Computed values

rocksalt magnesium telluride | PW91 (remark: doubtful: the gap is so narrow that the bands may be inverted) | CBM effective mass 0.20 m0
NaPS3 [C2/m] | DFT (PBE) | CBM effective mass 1.68 m0
CsLuTi2O6 [Amm2] | mBJ | CBM effective mass 2.04 m0
trigonal Al2GaN3 [P3m1], under uniaxial strain of +1% in the [0001] direction | DFT (PBE) | CBM effective mass 0.23 m0
trigonal ordered Sc0.5Ga0.5N [P3m1], +5.4% shear, axes [11-20] and [0001] | DFT (r2SCAN) | CBM effective mass 0.27 m0
monoclinic ordered Hf0.5Zr0.5Cl4 [P2], -0.75% (001) biaxial strain | r2SCAN+D3(BJ) (remark: doubtful) | CBM effective mass 5.18 m0
triclinic H12CuSnN2O6 [P-1] | rev-vdW-DF2 (remark: doubtful) | CBM effective mass 3.31 m0
orthorhombic ordered PbS0.125Te0.875 [Pmmm] | DFT (PBEsol) (remark: doubtful) | CBM effective mass 0.13 m0
Zn2AsI [R3m] | PBE+D3(BJ) | CBM effective mass 0.09 m0
tetragonal cuprous sulfide [P4_32_12], under uniaxial strain of -1% in the [110] direction | DFT (r2SCAN) | CBM effective mass 0.28 m0
AlB3N4 [Pm] | DFT (PBEsol) | CBM effective mass 0.63 m0
α-Sr3P2O8, +0.8% (0001) biaxial strain | DFT (PBE) | CBM effective mass 0.43 m0
InScAl2N4 [P3m1], +2% biaxial strain in the (10-10) plane, other dimensions held | DFT (r2SCAN) | CBM effective mass 0.28 m0
anatase (titania), -2% (110) biaxial strain | LDA (VWN) | CBM effective mass 0.53 m0 [measured: unstrained TiO2 (anatase, I41/amd): electron mass = 1 m_e (approximate)]
cubic Y2O3 [Ia-3], +2.4% biaxial strain in the (001) plane | DFT (r2SCAN) | CBM effective mass 0.53 m0
Ga4P2AsSb [Pmm2] | GLLB-SC | CBM effective mass 0.06 m0
tetragonal AlYN2 [P4/mmm] | DFT (LDA) (remark: doubtful) | CBM effective mass 0.27 m0
half-Heusler BiCoZr, +3% (110) biaxial strain | DFT (PBE) (remark: doubtful) | CBM effective mass 1.78 m0
monoclinic AlGa5N6 [Cm], under uniaxial strain of -1.2% in the [010] direction | DFT (PBE) | CBM effective mass 0.19 m0
monoclinic AlGaInN3 [Cc] | vdW-DF2 | CBM effective mass 0.16 m0
Mg4Zn3O7 [Cm], -3% uniaxial strain along [001] | DFT (LDA) | CBM effective mass 0.29 m0
orthorhombic ordered Ga0.5Al0.5P0.5Sb0.5 [I2_12_12_1], +1.8% shear, axes [100] and [001] | DFT (PBEsol) | CBM effective mass 0.09 m0
MgZn4O5 [R3m], +1% biaxial strain in the (0001) plane | DFT (PBEsol) | CBM effective mass 0.17 m0
trigonal ZnBeSeTe [P3m1] | DFT (PBEsol) | CBM effective mass 0.21 m0
rhombohedral WSnNa2O6 [R-3] | DFT (PBE) | CBM effective mass 0.56 m0
trigonal Al2GaF9 [P-3m1] | revPBE+D3(BJ) | CBM effective mass 0.94 m0
monoclinic ordered Sn0.1Si0.4Ge0.5 [Cm] | GFN1-xTB (tight binding) (remark: doubtful) | CBM effective mass 0.34 m0
Cs2SnCdI6 [P4/m] | DFT (PBEsol) | CBM effective mass 0.36 m0
rocksalt rubidium bromide [Fm-3m] | DFT (r2SCAN) | CBM effective mass 0.39 m0
SnWO5 [I4mm] | SCAN | CBM effective mass 1.31 m0
monoclinic VLaAs2Cl2 [Pm] | DFT (PBE) | CBM effective mass 0.54 m0
antifluorite sodium selenide | DFT (LDA) | CBM effective mass 0.22 m0